First-principles data

According to PBE+D3, a 2D form of HgZnCl4 (uniaxial strain of +3% in the sheet plane, transverse to the shortest primitive vector) has an E_vac − E_VBM of 7.62 eV.
At the LDA level, a 2D form of SnGeSb4Te8 shows an E_vac − E_VBM of 4.69 eV.
At the GGA-PBEsol level, a 2D form of WCrO6 (remark: doubtful) shows an E_vac − E_VBM of 7.82 eV.
At the GGA-PBEsol level, a sheet of MoSSe (+1% biaxial strain in its plane) (remark: doubtful) shows an E_vac − E_VBM of 5.32 eV.
According to r²SCAN, a 2D form of BiSbS3 (-1.6% equibiaxial in-plane strain) (remark: doubtful) has an E_vac − E_VBM of 6.30 eV.
At the BLYP level, a sheet of InGaSe2 shows an E_vac − E_VBM of 5.60 eV.
According to r²SCAN+rVV10, a sheet of SnZrS4 has an E_vac − E_VBM of 6.90 eV.
At the HSE06@PBE level, a 2D form of WMoO6 (uniaxial strain of -2.4% parallel to the shortest primitive vector) (remark: doubtful) shows an E_vac − E_VBM of 9.38 eV.
At the r²SCAN level, a sheet of AlCl3 (+1% biaxial strain in its plane) shows an E_vac − E_VBM of 8.34 eV.
At the HSE06@PBE level, a 2D form of Hf2ZrS2Se4 (+1% equibiaxial in-plane strain) shows an E_vac − E_VBM of 6.28 eV.
According to GGA-PBEsol, a 2D form of Ge2SSe3 (using the Sn2SSe3 cell parameters) (remark: doubtful) has an E_vac − E_VBM of 6.32 eV.
At the HSE level, a sheet of Sb2S3 (-1% biaxial strain in its plane) shows an E_vac − E_VBM of 6.58 eV.
At the GGA-PBE level, a 2D form of WV2MoO10 (+0.5% equibiaxial in-plane strain) shows an E_vac − E_VBM of 5.64 eV.
According to PBEsol+U, a 2D form of NiO8Cl2 has an E_vac − E_VBM of 8.30 eV.
At the GGA-PBEsol level, a 2D form of ScBiSb2Te6 (remark: doubtful) shows an E_vac − E_VBM of 4.87 eV.
At the PW91+U level, a sheet of NiI2 shows an E_vac − E_VBM of 5.99 eV.
According to HSE06@PBE, a 2D form of BiSbSeTe2 (remark: doubtful) has an E_vac − E_VBM of 5.42 eV.
At the HSE06@PBE level, a 2D form of Mg4I5Br3 (+3% equibiaxial in-plane strain) shows an E_vac − E_VBM of 7.35 eV.
According to MS2, a 2D form of WMoTe4 has an E_vac − E_VBM of 4.94 eV.
At the GGA-PBEsol level, a sheet of Ge4P2BrCl (+1.5% uniaxial strain in its plane, at right angles to a shortest lattice vector) (remark: doubtful) shows an E_vac − E_VBM of 5.42 eV.
At the GGA-PBE level, a 2D form of VSSe (+0.5% equibiaxial in-plane strain) (remark: doubtful) shows an E_vac − E_VBM of 5.84 eV.
At the HSE06@PBE level, a 2D form of GaTe shows an E_vac − E_VBM of 5.27 eV.
At the SCAN level, a 2D form of CdHgI4 shows an E_vac − E_VBM of 6.57 eV.
According to revPBE+D3(BJ), a 2D form of AgP2BiSe6 (remark: doubtful) has an E_vac − E_VBM of 5.57 eV.